Cr$_8$N (P4$_2$/mnm) by SevenNet-l3i5 (machine-learned potential) -> formation energy per atom -0.11 eV/atom
Sr$_3$ZnIn (Cmcm) by HSE06 (remark: doubtful: it includes the strain energy of another functional's geometry) -> formation energy per atom -0.26 eV/atom
BaAg$_2$Bi$_2$ (P4/nmm) by r2SCAN -> formation energy per atom -0.47 eV/atom
PdSnF6 (P-31c) by r2SCAN -> formation energy per atom -2.08 eV/atom
W$_5$Mo$_4$ (I4/mmm) by PET-OMat-S (machine-learned potential) -> formation energy per atom -0.01 eV/atom
In$_5$GaP$_6$ (C2) by r2SCAN -> formation energy per atom -0.39 eV/atom
Ga$_3$BP$_4$ (Pmm2) by PBEsol -> formation energy per atom -0.29 eV/atom
GdY$_2$Ag$_3$In$_3$ (Amm2) by PBEsol -> formation energy per atom -0.49 eV/atom
KHg$_2$AlS$_4$ (I222) by r²SCAN+D3(BJ)-ATM -> formation energy per atom -0.92 eV/atom
Zr$_5$Mo (P4/mmm) by r2SCAN -> formation energy per atom 0.05 eV/atom
Cu$_2$InAlTe$_4$ (I-42m) by optPBE-vdW (remark: doubtful: it includes the strain energy of another functional's geometry) -> formation energy per atom -0.30 eV/atom
Bi$_6$SeS$_5$Te$_3$ (Cm) by GAM (remark: doubtful: it includes the strain energy of another functional's geometry) -> formation energy per atom -0.12 eV/atom
TiTa$_2$Ru$_5$Al$_2$ (P4/mmm) by HSE06 (remark: doubtful: it includes the strain energy of another functional's geometry) -> formation energy per atom -0.87 eV/atom
Li$_2$BaMg$_2$Si$_2$ (R-3m) by LDA (remark: doubtful: it includes the strain energy of another functional's geometry) -> formation energy per atom -0.36 eV/atom
MgCd$_2$Zn$_2$S$_5$ (Cm) by HSE06 -> formation energy per atom -1.01 eV/atom
Na$_4$C$_4$P$_3$N (Fmm2) by r2SCAN -> formation energy per atom 0.31 eV/atom
L12 Pt$_3$In (Pm-3m) by r²SCAN+D3(BJ)+SOC -> formation energy per atom -0.41 eV/atom
InGa$_3$AsSb$_3$ (R3m) by r²SCAN+D3(BJ)-ATM -> formation energy per atom -0.22 eV/atom
CaMgAu2 (R-3m) by BLYP (remark: doubtful: it includes the strain energy of another functional's geometry) -> formation energy per atom -0.81 eV/atom
Co$_6$HfGe$_4$ (P-6m2) by HSE06 -> formation energy per atom -0.02 eV/atom
Ti$_6$Ir$_7$Al$_{16}$ (Fm-3m) by AM05 (remark: doubtful: it includes the strain energy of another functional's geometry) -> formation energy per atom -0.74 eV/atom
LaYAgAl (F-43m) by MS-PBEl (remark: doubtful: it includes the strain energy of another functional's geometry) -> formation energy per atom -0.35 eV/atom
MgCu$_3$S$_2$Te$_2$ (C2) by TM (remark: doubtful: it includes the strain energy of another functional's geometry) -> formation energy per atom -0.26 eV/atom
Ti$_4$MoNi (P4/mmm) by r2SCAN -> formation energy per atom -0.13 eV/atom